silver aluminum tin selenide AgAlSnSe4 (space group I-4), point defect Be(Al)
functional: r2SCAN, against HSE06's band edges
donor ionization energy: 1.67 eV
acceptor energy level EA measured from the top of the valence band: 0.37 eV
ionization energy of the deepest defect level, measured from the nearer band edge: 0.37 eV
photon energy at the acceptor emission maximum: 1.74 eV
classical energy barrier to non-radiative capture at the defect: 9.55 eV